First-principles data

At the r2SCAN (VASP, on a learned potential's structure, cutoff ev: 450, mesh ang: 32) level, a Σ13(320) GB in Cu containing an interstitial S impurity in cavity 1 shows a segregation energy per defect of -1.09 eV.
According to r2SCAN, a Σ5(210) grain boundary in Rh with B in hole 1 and P for its roomy atom has a segregation energy per defect of -1.27 eV, an excess volume of 1.41 Å and a specific resistance of 0.745 fΩ m².
At the r2SCAN level, a vacancy-containing Ru (10-13) grain boundary (large-volume Ru site vacant) shows a segregation energy per defect of -0.201 eV, a boundary energy of 2.667 J/m², an excess volume of 0.691 Å and a specific resistance of 0.682 fΩ m².
According to r2SCAN, a (10-14) GB in Ru (configuration 2) with interstitial C at site 1 has a segregation energy per defect of -1.83 eV and an excess volume of 0.361 Å.
According to r2SCAN (our DFT code, on a learned potential's structure, mesh ang: 32), a Σ7(123) grain boundary in Cu with C for its tight atom, in a 2-fold cell has a segregation energy per defect of -0.47 eV and a boundary energy of 0.79 J/m².
According to LDA (Quantum ESPRESSO, on a learned potential's structure, mesh ang: 32), the Ru (10-12) grain boundary with substitutional S at the tight site has a segregation energy per defect of -1.85 eV.
At the LDA (Quantum ESPRESSO, on a learned potential's structure, mesh ang: 32) level, a Σ5(310) Mo grain boundary with C at interstitial sites 1 and 2 (2-fold supercell) shows a segregation energy per defect of -2.05 eV and a boundary energy of -0.29 J/m².
At the r2SCAN (VASP, on a learned potential's structure, cutoff ev: 450, mesh ang: 32, semicore: True) level, a (10-11) grain boundary in Ru with O for its tight atom shows a segregation energy per defect of -1.44 eV and a boundary energy of -1.15 J/m².